{"compound": "NiPd₃S₄", "space_group": "P4₂/m, #84", "method": "r2SCAN", "ρ_calc [g cm⁻³]": 6.28, "ΔE vs. competing phases [meV atom⁻¹]": -10, "cohesive energy (E_coh) [eV per atom]": 4.08}
{"compound": "Mo₂NiPt₃", "space_group": "Pmmm, #47", "method": "r2SCAN", "ρ_calc [g cm⁻³]": 16.04, "ΔE vs. competing phases [meV atom⁻¹]": 23, "cohesive energy (E_coh) [eV per atom]": 5.78, "electronic DOS g(E_F) [per eV per atom]": 0.62}
{"compound": "Mg₃In₂Si₃O₁₂", "space_group": "Ia3̄d, #230", "method": "r2SCAN", "ρ_calc [g cm⁻³]": 4.51, "ΔE vs. competing phases [meV atom⁻¹]": 109, "cohesive energy (E_coh) [eV per atom]": 5.56}
{"compound": "RbScHf₂Se₆", "space_group": "P3̄1m, #162", "method": "r2SCAN", "ρ_calc [g cm⁻³]": 4.93, "ΔE vs. competing phases [meV atom⁻¹]": -27, "cohesive energy (E_coh) [eV per atom]": 4.99}
{"compound": "ordered CsMg₄Sb₀.₅As₂.₅", "space_group": "P4/mmm, #123", "method": "r2SCAN", "ρ_calc [g cm⁻³]": 3.54, "ΔE vs. competing phases [meV atom⁻¹]": 20, "cohesive energy (E_coh) [eV per atom]": 2.78}
{"compound": "AcSCl", "space_group": "Pnma, #62", "method": "r2SCAN+rVV10", "ρ_calc [g cm⁻³]": 5.61, "ΔE vs. competing phases [meV atom⁻¹]": 5, "cohesive energy (E_coh) [eV per atom]": 5.47}
{"compound": "NbCoRu", "space_group": "P6₃/mmc, #194", "method": "r2SCAN", "ρ_calc [g cm⁻³]": 10.24, "ΔE vs. competing phases [meV atom⁻¹]": 36, "cohesive energy (E_coh) [eV per atom]": 5.99, "electronic DOS g(E_F) [per eV per atom]": 0.58}
{"compound": "Sc₂ZrMoN₄", "space_group": "P1̄, #2", "method": "r2SCAN", "ρ_calc [g cm⁻³]": 6.20, "cohesive energy (E_coh) [eV per atom]": 6.53, "electronic DOS g(E_F) [per eV per atom]": 0.148}